Hf4Sn2SiGeO16 in P-4m2; DFT-PBE (remark: doubtful: it includes the strain energy of another functional's geometry); ΔEf: -2.53 eV/atom
monoclinic Sn3Si5 in Cm, -2.4% uniaxial strain along [100]; DFT (LDA); calculated band-gap energy: 0.00 eV
SiO2 in P6322, +1.2% biaxial strain in the (10-10) plane; DFT (LDA); elastic strain energy: 2.355 meV per atom; average in-plane normal stress (+ tensile, − compressive): 2.090 GPa
rhombohedral AuGaSSe in R3m, on the lattice of AuSbSSe; PBE+D3(BJ); average distance from the Ga site to its 7 nearest neighbors: 2.664 Å
LaNi3B2 in P6/mmm; MACE-MPA-0 (machine-learned potential); C44: 75.60 GPa; ν (Hill average): 0.296; longitudinal wave velocity of the polycrystalline aggregate: 6.134 km/s; shear sound speed (polycrystalline): 3.303 km/s; Debye temperature from elastic constants: 478.9 K
trigonal In2PAs in P3m1; revPBE+D3(BJ); V/N: 26.8 Å^3/atom
tetragonal Sr2TiNbO6 in P4/mmm, +3% biaxial strain in the (001) plane, other dimensions held; DFT-r2SCAN; lowest q = 0 optical phonon frequency ν_opt (minus sign if imaginary): 58.84 1/cm
trigonal HfZrNbN3 in P3m1; PET-OMat-S (machine-learned potential); lowest q = 0 optical phonon frequency ν_opt (minus sign if imaginary): 114.0 1/cm
hexagonal Eu6AgIn in P-6m2; PET-OMat-S (machine-learned potential); compression modulus: 19 GPa
monoclinic TaPtSe4 in P2/m; DFT-r2SCAN (remark: doubtful: it includes the strain energy of another functional's geometry); ΔEf: -0.57 eV/atom
monoclinic NiIrCl6 in C2, -3% uniaxial strain along [100]; PBE+D3(BJ); magnetic moment per atom: 0.13 μ_B/atom
diamond-cubic Ge in Fd-3m; DFT (LDA); ν (Hill average): 0.215; calculated Vickers hardness (empirical relation): 7.631 GPa; longitudinal wave velocity of the polycrystalline aggregate: 5.067 km/s; shear sound speed (polycrystalline): 3.053 km/s; Debye temperature from elastic constants: 357.4 K [experiment: Poisson's ratio = 0.278 (close to -s12/s11, cube-axis value), Knoop hardness = 750 kgf/mm² (25 g load, orientation-dependent), longitudinal speed of sound = 5.41 km/s, transverse speed of sound = 3.207 km/s (cubic, 0 K), Debye temperature = 362 K (below 4 K)]